DFT results

Formula & System & Method & Remark & Result \\
\hline
hydroxylated SnO$_2$(110) surface of rutile carrying 4.7 terminal plus 4.7 bridging OH per nm² & Ga atom (in CH3Ga; bonded to C, and to 4 O of the surface) of the adsorbed product of the step O-H* + O-GaMe2* → (O)2GaMe* + CH4 (earlier: GaMe3 binds at O-H and loses Me as CH4), coverage 0.78 per nm² & PBEsol ΔSCF on r2SCAN+rVV10 geometries & its lab check passed, but had no case like this; its calibration, in a metal, may not carry over; the product may have lower forms & Ga 2p3/2 core ionization energy (relative to the vacuum level of the surface with no adsorbate, calibrated using one experimental peak) 1122.84 eV \\
InGaZnO$_4$ (amorphous, 6.9 surface OH per nm²) & surface Ga atom (bonded to 4 O; 4.7 Å below the adsorbate-free surface's top heavy atom) beside the adsorbed product of the step O-H* + O-AlCl2* → (O)2AlCl* + HCl (earlier: AlCl3 monomer binds at O-H and loses Cl as HCl), coverage 0.86 per nm² & HSE06 ΔSCF on r2SCAN+rVV10 geometries & its lab check passed, but had no case like this; one small patch, and a learned potential made the glass; the surface is metastable, as it has a lower form; its calibration, in a metal, may not carry over; the product may have lower forms & Ga 2p3/2 core ionization energy (relative to the vacuum level of the surface with no adsorbate, calibrated using one experimental peak) 1121.65 eV \\
hydroxylated (010) face of beta-Ga$_2$O$_3$ bearing 5.8 terminal and 5.8 bridging OH groups per square nanometer & surface Ga atom (bonded to 5 O, and to Cl of the adsorbate; 1.8 Å below the adsorbate-free surface's top heavy atom) beside reacted SiMe3Cl (split into C3H9Si (on O) and Cl (on Ga)), coverage 0.73 per nm² & HSE06 ΔSCF on r2SCAN+rVV10 geometries & its lab check passed, but had no case like this; its calibration, in a metal, may not carry over; other products may be lower & Ga 2p3/2 core ionization energy (relative to the vacuum level of the surface with no adsorbate, calibrated using one experimental peak) 1122.68 eV \\
bare GaAs(110) & surface Ga atom (bonded to 3 As, and to C of the adsorbate; 0.1 Å below the adsorbate-free surface's top heavy atom) beside the adsorbed product of the step AlMe3 → AlMe2* + Me*, coverage 0.74 per nm² & HSE06 ΔSCF on r2SCAN+rVV10 geometries & its lab check passed, but had no case like this; its calibration, in a metal, may not carry over; the product may have lower forms & Ga 2p3/2 core ionization energy (relative to the vacuum level of the surface with no adsorbate, calibrated using one experimental peak) 1121.49 eV \\
hydroxylated bixbyite In$_2$O$_3$(111) surface with 3.4 bridging OH groups per nm² & Ga atom (in C2H6GaO; bonded to O and C, and to 2 O of the surface) of the adsorbed product of the step O-GaEt2* + H2O → O-GaEt(OH)* + C2H6 (earlier: GaEt3 binds at O-H and loses Et as C2H6), coverage 0.56 per nm² & HSE06 ΔSCF on r2SCAN+rVV10 geometries & its lab check passed, but had no case like this; its calibration, in a metal, may not carry over; the product may have lower forms & Ga 2p3/2 core ionization energy (relative to the vacuum level of the surface with no adsorbate, calibrated using one experimental peak) 1121.52 eV \\
clean Pt(111) & Ga atom (in CH3Ga; bonded to C, and to 3 Pt of the surface) of reacted GaMe3 (split into CH3Ga (on Pt) and 2 × CH3 (on Pt)), coverage 0.94 per nm² & r2SCAN ΔSCF on r2SCAN+rVV10 geometries & its lab check passed, but had no case like this; its calibration, in a metal, may not carry over; other products may be lower & Ga 2p3/2 binding energy (referenced to the Fermi level, calibrated to one measured line) 1116.26 eV \\
clean Si(111)-(2×2) adatom–rest-atom surface & Ga atom (in C2H6Ga; bonded to 2 C, and to Si of the surface) of reacted GaMe3 (split into C2H6Ga (on Si) and CH3 (on Si)), coverage 0.65 per nm² & r2SCAN ΔSCF on r2SCAN+rVV10 geometries & its lab check passed, but had no case like this; the real surface's full reconstruction is left out; its calibration, in a metal, may not carry over; other products may be lower & Ga 2p3/2 core ionization energy (relative to the vacuum level of the surface with no adsorbate, calibrated using one experimental peak) 1122.04 eV \\
α-quartz SiO2(0001) with 9.7 geminal silanols per nm² & Ga atom (bonded to 3 Cl, and to O of the surface) of intact adsorbed GaCl3, coverage 0.70 per nm² & PBEsol ΔSCF on r2SCAN+rVV10 geometries & its lab check passed, but had no case like this; its calibration, in a metal, may not carry over & Ga 2p3/2 core ionization energy (relative to the vacuum level of the surface with no adsorbate, calibrated using one experimental peak) 1124.15 eV \\
clean GaN(10-10) surface & surface Ga atom (bonded to 3 N, and to O of the adsorbate; level with the adsorbate-free surface's top heavy atom) beside intact adsorbed O2, coverage 1.01 per nm² & r2SCAN ΔSCF on r2SCAN+rVV10 geometries & its lab check passed, but had no case like this; its calibration, in a metal, may not carry over & Ga 2p3/2 core ionization energy (relative to the vacuum level of the surface with no adsorbate, calibrated using one experimental peak) 1122.04 eV \\